Calculated properties

Compound	Space group	System	Functional	Result
Cr3TiTe8	R-3m	-	r²SCAN+rVV10	magnetic moment per atom 0.64 μB/atom
cubic Ti3AlN4	Pm-3m	-	r²SCAN	rigidity modulus 201 GPa; tensile modulus 489 GPa
orthorhombic ZnCd2S3	Imm2	gap: HSE06, wavelength: 589, thickness: 500	r²SCAN with independent particles and HSE06's gap, where absorption reaches 1 per μm	E(α = 1 μm⁻¹) 2.43 eV
tetragonal TlGaTe2 (thallium gallium telluride)	I4/mcm	spin-unpolarized	r²SCAN	E_f -0.04 eV per atom